Calculated properties

* MgLa2MoO6 [C2/m]: r2SCAN density of states within about 0.4 eV of the Fermi level 0.192 states/eV per atom, spin polarisation near the Fermi level 99.79 %, largest spin moment on one atom 1.171 μB
* Hf-Pd-Cu compound Hf4PdCu [Cmmm]: optPBE-vdW density of states within about 0.4 eV of the Fermi level 0.621 states/eV per atom
* HfTi2ZrO (hafnium titanium zirconium oxide) [P4/mmm]: HSE06 density of states within about 0.4 eV of the Fermi level 0.551 states/eV per atom
* Ba5Bi3O (barium bismuth oxide) [Fmmm]: PBEsol density of states within about 0.4 eV of the Fermi level 0.194 states/eV per atom
* Sr2MgPd4Sb3 (strontium magnesium palladium antimonide) [P-4m2], neutral Sb-site vacancy (V_Sb) (5-fold site), 30-site supercell: HSE06 density of states within about 0.4 eV of the Fermi level 0.324 states/eV per atom
* YPd5Ga [P4/mmm]: optB88-vdW density of states within about 0.4 eV of the Fermi level 0.438 states/eV per atom
* Ti-Mn-Fe compound TiMnFe4 [F-43m]: PBEsol density of states within about 0.4 eV of the Fermi level 0.972 states/eV per atom, spin polarisation near the Fermi level 12.63 %, largest spin moment on one atom 3.238 μB
* AlB2-type TiB2 [P6/mmm], Lu substituting for Ti, 1 in 8: r2SCAN density of states within about 0.4 eV of the Fermi level 0.130 states/eV per atom
* Ta5Si3 (tantalum silicide) [Fmmm], Ag on the Ta site (Ag_Ta) (11-fold site), substituted fraction x = 1/20: r2SCAN+rVV10+SOC density of states within about 0.4 eV of the Fermi level 0.314 states/eV per atom
* TaMoSi (tantalum molybdenum silicide) [P-62m], As on the Si site (As_Si) (6-fold site), substituted fraction x = 1/9: mBEEF density of states within about 0.4 eV of the Fermi level 0.321 states/eV per atom
* Pt-Pd-Ni compound Pt2PdNi9 [P4/mmm]: r2SCAN density of states within about 0.4 eV of the Fermi level 1.148 states/eV per atom, spin polarisation near the Fermi level -73.72 %, largest spin moment on one atom 0.895 μB
* Y4ZnSe3 [I4/mmm], neutral Zn vacancy, 32-atom cell: SCAN+rVV10 density of states within about 0.4 eV of the Fermi level 0.445 states/eV per atom
* Be-Au compound Be12Au [I4/mmm], neutral H interstitial (H_i), 52-site supercell: HSE06 density of states within about 0.4 eV of the Fermi level 0.189 states/eV per atom
* TaS2 (tantalum sulfide) [R-3m], Sb on the Ta site (Sb_Ta), substituted fraction x = 1/8: optB88-vdW density of states within about 0.4 eV of the Fermi level 0.423 states/eV per atom
* Y-Pt-Au-Al compound Y2Pt3AuAl4 [P-4m2], Cu on the Pt site (Cu_Pt) (4-fold site), substituted fraction x = 1/12: PBEsol density of states within about 0.4 eV of the Fermi level 0.581 states/eV per atom
* monoclinic BiBaO3 [C2/m], C on the O site (C_O) (3-fold site), 16.7% C doping: SCAN density of states within about 0.4 eV of the Fermi level 0.359 states/eV per atom